DFT results

According to DFT-r2SCAN, Y3Ir2AgIn3 (P-62m) (at 8 GPa) has a unit-cell edge length a of 7.526 Å, a lattice parameter c of 3.733 Å, a crystal density of 10.01 g cm⁻³, a mean nearest-neighbour distance of 2.819 Å, a shortest Y–X distance (X in the first shell) of 2.942 Å and a longest Y–neighbour distance in the first coordination sphere of 3.295 Å.